compound	symmetry	case	functional	remark	result
U2Ru2Sn	P4/mbm	Bi substituting for Sn, 1 in 6	r2SCAN	-	density of states within about 0.4 eV of the Fermi level 1.947 states/eV per atom
CuZn	R-3m, No. 166	Hf-on-Zn substitution, under +1.5% of biaxial strain in the (111) plane, 1 in 16	PBEsol	-	density of states within about 0.4 eV of the Fermi level 0.339 states/eV per atom
W2TiMoTe8	Pmm2, No. 25	-	r²SCAN+rVV10	-	density of states within about 0.4 eV of the Fermi level 0.414 states/eV per atom
LaY2In3	P4/mmm	Hg substituting for In (14-fold site), 1 in 12	r2SCAN	-	density of states within about 0.4 eV of the Fermi level 0.582 states/eV per atom
BaCaCuO3	P-1, No. 2	K-on-Ba substitution, 1 in 6	HISS	-	density of states within about 0.4 eV of the Fermi level 0.077 states/eV per atom
AuAgIn4	P4/mmm, No. 123	Li-on-Ag substitution, 1 in 4	HSE06	-	density of states within about 0.4 eV of the Fermi level 0.303 states/eV per atom
Ir3CoSi2	Pmc2_1, No. 26	neutral antisite Co on the Ir sublattice (next to 8 Ir and 5 Si), 24-atom cell	HSEsol	-	density of states within about 0.4 eV of the Fermi level 0.279 states/eV per atom; spin polarisation near the Fermi level 4.11 %; net spin moment of the cell 9.074 μB; largest spin moment on one atom 2.095 μB
YAgCu	I4mm, No. 107	-	mBEEF	-	density of states within about 0.4 eV of the Fermi level 0.382 states/eV per atom
SrMgCu2Si2	P-3m1	Ag substituting for Mg, 1 in 4	PBEsol	-	density of states within about 0.4 eV of the Fermi level 0.400 states/eV per atom
Sc4SiTe3	P2/c, No. 13	S-on-Te substitution (site 1 of 3), 1 in 12	r²SCAN+SOC	-	density of states within about 0.4 eV of the Fermi level 0.453 states/eV per atom
Ta2Pd9Zn	P4/mmm, No. 123	neutral antisite Pd on the Ta sublattice, 24-atom cell	BEEF-vdW	-	density of states within about 0.4 eV of the Fermi level 0.627 states/eV per atom
Ti4MoCu3	P4/mmm, No. 123	-	PBEsol	-	density of states within about 0.4 eV of the Fermi level 1.080 states/eV per atom; spin polarisation near the Fermi level 3.41 %; largest spin moment on one atom 0.555 μB
Hf5TiN6	P-6m2, No. 187	Nb-on-Hf substitution (site 3 of 3), 1 in 20	HSE06	-	density of states within about 0.4 eV of the Fermi level 0.198 states/eV per atom
Sr5Ge3	I4/mcm, No. 140	Sb-on-Ge substitution (9-fold site), 1 in 12	PBEsol	doubtful: it relaxed to a cell whose proportions differ from the given one's by over 8%	density of states within about 0.4 eV of the Fermi level 0.436 states/eV per atom
antiperovskite Ca3TlN	-	neutral antisite Ca on the Tl sublattice, 40-atom cell	LDA	doubtful	density of states within about 0.4 eV of the Fermi level 0.644 states/eV per atom
B2 CoAl	Pm-3m	Ge substituting for Co, 1 in 16	BEEF-vdW	-	density of states within about 0.4 eV of the Fermi level 0.532 states/eV per atom; spin polarisation near the Fermi level 5.59 %; net spin moment of the cell 2.049 μB; largest spin moment on one atom 0.333 μB